formula; case; theory; remark; H − H(separated reactants) at 298 K [kJ mol⁻¹]
product complex for the gas-phase abstraction reaction WO2Cl2 + H → WO2Cl + HCl; multiplicity: doublet; PBE0-D3(BJ)//ωB97X-D3(BJ); "not checked against measurements; strong spin-orbit coupling is left out"; -12.5
reactant complex (RC) of the protolysis CuI(g) + CH3OH(g) → Cu(CH3O)(g) + HI(g); S = 0; r²SCAN-D4//ωB97X-D3(BJ); not checked against measurements; -121.1
reactant complex of the gas-phase reaction Hf(CH3O)3Cp + Si(OH)(CH3)(OSiH3)2 → Hf(OSi(CH3)(OSiH3)2)(CH3O)3 + CpH; "singlet; second reactant: a molecular model of a silanol beside a methyl; surface modeled: a low-k organosilicate"; ωB97M-V//ωB97X-D3(BJ); not checked against measurements; -65.4
intermediate in the addition reaction MoOF4 + BCl3 → Mo(BCl2O)ClF4 in the gas phase; singlet, both breaking and forming bonds present; ωB97M-V//ωB97X-D3(BJ); not checked against measurements; 46.2
reactant complex of the gas-phase reaction Ru(cymene) + Si(OH)(NH2)3 → RuH(OSi(NH2)3)(cymene); "triplet; second reactant: a molecular model of a silanol on nitride; surface modeled: silicon nitride; cymene: p-cymene"; PW6B95-D3(BJ)//ωB97X-D3(BJ) (ωB97X-V for some structures); not checked against measurements; -113.5
reactant complex of the gas-phase ligand exchange Nb((CH3)3CN)(N(CH3)2)3 + AlCl3 → Nb((CH3)3CN)(N(CH3)2)2Cl + Al(N(CH3)2)Cl2; S = 0; ωB97M-V//ωB97X-D3(BJ); not checked against measurements; -202.9
precursor complex in the gas-phase ligand metathesis of MoO2Br2 with Al(C2H5)3 giving MoO2(C2H5)Br and Al(C2H5)2Br; S = 0; PBE0-D3(BJ)//ωB97X-D3(BJ); not checked against measurements; -57.1
the reactant complex of the gas-phase reaction SiCl3(CH2CH2CH3) + Si(OH)(OSiH3)3 → SiCl2(OH)(CH2CH2CH3) + SiCl(OSiH3)3; "singlet; second reactant: a molecular model of a lone silanol; surface modeled: silica"; r²SCAN-D4//ωB97X-D3(BJ); not checked against measurements; -22.0
W(CO)5···SiH2Cl2 precursor complex on the gas-phase oxidative-addition pathway to W(SiH2Cl)Cl(CO)5; S = 0; r²SCAN-D4//ωB97X-D3(BJ); not checked against measurements; -85.2
CuCl···CH3OH precursor complex on the gas-phase oxidative-addition pathway to CuH(CH3O)Cl; S = 0; r²SCAN-D4//ωB97X-D3(BJ); not checked against measurements; -133.7
product complex of the vapor-phase ligand redistribution TaBr5 + Al(C2H5)3 → Ta(C2H5)Br4 + Al(C2H5)2Br; S = 0; ωB97M-V//ωB97X-D3(BJ); not checked against measurements; -132.6
reactant complex of the gas-phase abstraction Al(CH3CH(CH3)O)(CH3)2 + OH → Al(CH3CH(CH2)O)(CH3)2 + H2O; multiplicity: doublet; PBE0-D3(BJ)//ωB97X-D3(BJ); not checked against measurements; -212.8
reactant complex of the gas-phase reaction CH3C(O)OH + SiF(OSiH3)3 → HF + Si(OSiH3)3(OC(O)(CH3)); "singlet; second reactant: a molecular model of a fluoride; surface modeled: silica"; PW6B95-D3(BJ)//ωB97X-D3(BJ); not checked against measurements; -37.6
the product complex of the gas-phase reaction Al(CH3CH(CH3)O)(CH3)2 + SiF(OSiH3)3 → Al(CH3)2F + Si(OSiH3)3(OCH(CH3)2); "singlet; second reactant: a molecular model of a fluoride; surface modeled: silica"; r²SCAN-D4//ωB97X-D3(BJ); not checked against measurements; -129.2
an intermediate of the gas-phase ligand exchange WCl5 + AlH3 → WHCl4 + AlH2Cl; doublet, with both the old and the new bonds, off the path; r²SCAN-D4//ωB97X-D3(BJ) (ωB97X-V for some structures); "not checked against measurements; strong spin-orbit coupling is left out"; -148.9
reactant-side complex in the gas-phase protolytic ligand exchange RhCl(CO)2 + (CH3)3CNH2 → Rh((CH3)3CNH)(CO)2 + HCl; S = 0; ωB97M-V//ωB97X-D3(BJ); not checked against measurements; -170.6
product complex of the vapor-phase ligand redistribution NbF5 + Al(C2H5)3 → Nb(C2H5)F4 + Al(C2H5)2F; S = 0; PW6B95-D3(BJ)//ωB97X-D3(BJ); not checked against measurements; -183.4
reactant complex of the gas-phase reaction Al(CH3CH(CH3)O)(CH3)2 + B(OH)(OSiH3)2 → Al(OB(OSiH3)2)(CH3)2 + CH3CH(CH3)OH; "singlet; second reactant: a molecular model of boron's hydroxyl; surface modeled: silica"; ωB97M-V//ωB97X-D3(BJ); not checked against measurements; -124.0
reactant complex of the gas-phase oxygen transfer Rh(acac)(CO) + N2O → RhO(acac)(CO) + N2; "singlet; acac: acetylacetonate"; PW6B95-D3(BJ)//ωB97X-D3(BJ); not checked against measurements; -93.4
ligand-exchange intermediate for GaF3(g) + Al(CH3)2Cl(g) → GaClF2(g) + Al(CH3)2F(g); singlet, both breaking and forming bonds present; ωB97M-V//ωB97X-D3(BJ); not checked against measurements; -189.0
ligand-exchange intermediate for Al(CH3)3(g) + AlH3(g) → AlH(CH3)2(g) + AlH2(CH3)(g); singlet, both breaking and forming bonds present; PBE0-D3(BJ)//ωB97X-D3(BJ); not checked against measurements; -127.7
the reactant complex of the gas-phase abstraction Cu(dmap)2 + H → Cu(CH3N(CH2)CH2CH(CH3)O)(dmap) + H2; "singlet; dmap: 1-dimethylamino-2-propoxide"; PW6B95-D3(BJ)//ωB97X-D3(BJ); not checked against measurements; -69.8
reactant complex of the gas-phase protolysis Ir(MeCp)(cod) + HCl → Ir(cod)Cl + MeCpH; "singlet; MeCpH: 1-methylcyclopentadiene, cod: 1,5-cyclooctadiene"; PBE0-D3(BJ)//ωB97X-D3(BJ); not checked against measurements; -34.2
an intermediate of the gas-phase addition WOCl4 + BCl3 → W(BCl2O)Cl5; singlet, with both the old and the new bonds; r²SCAN-D4//ωB97X-D3(BJ); not checked against measurements; -1.4
product complex of the vapor-phase ligand redistribution MoOF4 + AlCl3 → MoOClF3 + AlCl2F; S = 0; r²SCAN-D4//ωB97X-D3(BJ) (ωB97X-V for some structures); not checked against measurements; -134.0
the reactant complex of the gas-phase insertion TaBr5 + SiH2 → Ta(SiH2Br)Br4; singlet; PBE0-D3(BJ)//ωB97X-D3(BJ); not checked against measurements; -133.0
ligand-exchange intermediate for InF3(g) + BH3(g) → InHF2(g) + BH2F(g); singlet, both breaking and forming bonds present; ωB97M-V//ωB97X-D3(BJ); not checked against measurements; -123.6
product complex of the vapor-phase ligand redistribution ReCl5 + Si2H6 → ReHCl4 + SiH3SiH2Cl; multiplicity = 3; ωB97M-V//ωB97X-D3(BJ); "not checked against measurements; strong spin-orbit coupling is left out"; -66.9
reactant complex for Al(CH3)3 + cyclo[NHSiH2NHSiH2] → Al(NHSiH2NHSiH2CH3)(CH3)2 in the gas phase; "singlet; second reactant: a molecular model of a silazane ring of two Si; surface modeled: silicon nitride"; PBE0-D3(BJ)//ωB97X-D3(BJ); "not checked against measurements; a structure keeps a stray imaginary mode"; -88.1
reactant-side complex in the gas-phase protolytic ligand exchange ScCl3 + HN(CH3)2 → Sc(N(CH3)2)Cl2 + HCl; S = 0; PW6B95-D3(BJ)//ωB97X-D3(BJ); not checked against measurements; -169.2
product complex of the gas-phase silylation Mo(CH2CHCH2)Cp(CO)2 + SiH4 → Mo(CH2CHCH2)(SiH3)(CO)2 + CpH; S = 0; r²SCAN-D4//ωB97X-D3(BJ); not checked against measurements; 97.2
NiCl2···HCl precursor complex on the gas-phase oxidative-addition pathway to NiHCl3; multiplicity = 3; r²SCAN-D4//ωB97X-D3(BJ); not checked against measurements; -36.2